Calculated properties

* Mo$_{3}$S$_{3}$Se$_{2}$Te (space group P1, No. 1), neutral oxygen interstitial, relative to the pure elements, supercell of 36 atoms: rVV10 (remark: doubtful: it relaxed to a cell whose proportions differ from the given one's by over 8%) formation energy 0.75 eV
* SnCa$_{2}$S$_{4}$ (space group Ama2, No. 40), neutral sulfur interstitial, relative to the pure elements, supercell of 28 atoms: optB88-vdW (remark: doubtful: it includes the strain energy of another functional's geometry) formation energy 0.41 eV
* Pd$_{3}$CaBa$_{2}$O$_{6}$ (space group Fmmm, No. 69), antimony replacing palladium (site 2 of 2), 1 out of 6: HSE lattice constant a 8.977 Å, lattice constant b 11.73 Å, lattice constant c 15.16 Å, mean distance from the doped site to its 4 nearest neighbours 2.092 Å, change in volume per atom 5.508 %
* SnGaBaH(11$\bar{2}$0) surface (space group P3m1, No. 156), 11.3 Å thick film: HISS+SOC ionization potential 4.02 eV
* orthorhombic zinc tin nitride(010) surface (space group Pna2$_{1}$, No. 33), 10.1 Å thick film: HSE12s (remark: doubtful: it includes the strain energy of another functional's geometry) surface energy 1.68 J/m2
* CrHf$_{2}$N$_{3}$ (space group P$\bar{3}$m1, No. 164), manganese replacing chromium, 1 out of 8: r2SCAN+rVV10 density of states within about 0.4 eV of the Fermi level 0.259 states/eV per atom, spin polarisation near the Fermi level -23.88 %, net spin moment of the cell 19.39 μB, largest spin moment on one atom 4.030 μB
* Co$_{4}$Se$_{4}$Br$_{3}$Cl (space group P1, No. 1): r2SCAN+rVV10 volume 20.3 Å³/atom
* Al$_{9}$Cu$_{2}$Pt$_{4}$ (space group P3m1, No. 156), neutral vacancy on the aluminum sublattice (site 8 of 9), relative to the pure elements, supercell of 45 atoms: r²SCAN formation energy 2.08 eV
* AgCuCr$_{2}$SbS$_{6}$ (space group C2, No. 5): PBEsol+DMFT largest lasting moment of a d shell in the paramagnet 2.946 μB, largest instantaneous moment of a d shell 3.194 μB
* AsSeCl (space group P6$_{3}$mc, No. 186), 2D form, 5-layer slab: rVV10 (remark: doubtful) work function 7.13 eV
* Zn$_{3}$Be$_{2}$SSe$_{4}$(010) surface (space group Cm, No. 8), 3.8 Å thick film: r²SCAN calculated band gap 3.55 eV
* Y$_{2}$CBr$_{2}$ (space group R$\bar{3}$m, No. 166), 2D form, 3-layer slab: r2SCAN+D3(BJ) ionization potential 5.87 eV
* Cd4AtCl7 (space group P1): GGA-PBEsol (remark: doubtful: the cell and its end members may not have kept one structure) energy of mixing from CdAt2 and CdCl2 in the I-42d structure 2.89 meV/atom
* YbZnPb (space group P63mc), (10-10) surface, 12.2 Å film: HSE (remark: doubtful: it includes the strain energy of another functional's geometry) surface energy 1.01 J/m2
* Al2GeTe (space group I-42d), Bi substituting for Te, 1 in 10: GGA-PBEsol calculated widest gap near the Fermi level 0.886 eV, calculated gap between filled and empty levels 0.000 eV
* Mo$_{11}$Ti(010) surface (space group Cmmm, No. 65), 19.9 Å thick film: vdW-DF3-opt1 work function 4.81 eV
* Cu$_{2}$Ba$_{2}$O$_{3}$(100) surface (space group C2/m, No. 12), 12.9 Å thick film: r2SCAN+D4 ionization potential 3.46 eV
* In3Ga5Se4S4 (space group Pm), sheet, 1 layer: r2SCAN+D3(BJ) hole mass (harmonic mean over directions) 2.915 m_e
* Pd$_{3}$Ta(100) surface (space group Pmmn, No. 59), 11.3 Å thick film: PET-OMAD-S (machine-learned potential) surface energy 1.95 J/m2
* Y2OsNiSi2Ge2 (space group Pm): HSEsol calculated band gap 0.00 eV
* Pd$_{2}$MnO$_{6}$ (space group P$\bar{3}$1m, No. 162): rVV10 lowest optical phonon at the zone centre (negative if imaginary) 157.1 cm⁻¹
* Hf$_{4}$C$_{2}$SbAs(11$\bar{2}$0) surface (space group P$\bar{6}$m2, No. 187), 8.4 Å thick film: HSE calculated band gap 0.00 eV
* NiCu$_{3}$Te$_{2}$Se$_{2}$ (space group Cmm2, No. 35): PBEsol+DMFT largest lasting moment of a d shell in the paramagnet 0.174 μB, largest instantaneous moment of a d shell 1.082 μB, mass enhancement of the quasiparticles 1.209
* In$_{2}$Au$_{5}$Sb$_{2}$(11$\bar{2}$0) surface (space group P$\bar{3}$m1, No. 164), 8.2 Å thick film: r²SCAN density of states within about 0.2 eV of the Fermi level 0.399 states/eV per atom